With PBE+U, we obtain for Na$_3$MnNi$_2$O$_6$ in C2/m, monoclinic a total magnetic moment per atom of 0.00 Bohr magnetons per atom.
Calculations on La2FeAlO6 in P4/mmm with r2SCAN yield a total magnetic moment per atom of 0.50 Bohr magnetons per atom.
In experiments on MgFe2O4 (spinel, Fd-3m), the saturation moment per atom is 0.157 μB. Calculations on MgFe$_2$O$_4$ in I4$_1$/amd, tetragonal with r2SCAN yield a total magnetic moment per atom of 0.00 Bohr magnetons per atom.
With PBE+U, we obtain for InSbNi$_2$O$_6$ in R3, rhombohedral a total magnetic moment per atom of 0.00 Bohr magnetons per atom.
With PBEsol, we obtain for KFe2As2 in I4/mmm a total magnetic moment per atom of 0.30 Bohr magnetons per atom.
With PBE+U, we obtain for Eu3Ni6Ga2 in Im-3m a total magnetic moment per atom of 1.96 Bohr magnetons per atom.
With SCAN, we obtain for TaVO$_4$ in Pmmm, orthorhombic a total magnetic moment per atom of 0.31 Bohr magnetons per atom.
Calculations on MgCu$_3$O$_4$ in P$\bar{4}$3m, cubic (at 12 GPa) with MS2 yield a total magnetic moment per atom of 0.37 Bohr magnetons per atom.
Calculations on W$_3$VS$_5$Se$_3$ in P3m1, trigonal (+3% biaxial strain in the (0001) plane) with PBEsol yield a total magnetic moment per atom of 0.06 Bohr magnetons per atom.
Calculations on TaV2MoO6 in R3 (+1% uniaxial strain along [0001]) with PBEsol yield a total magnetic moment per atom of 0.31 Bohr magnetons per atom.
With r2SCAN, we obtain for Tl$_2$CuVO$_4$ in P2$_1$, monoclinic a total magnetic moment per atom of 0.00 Bohr magnetons per atom.
With PBE, we obtain for Mn$_2$NH in R$\bar{3}$m, rhombohedral (on the lattice of Mn2NF) a total magnetic moment per atom of 1.58 Bohr magnetons per atom.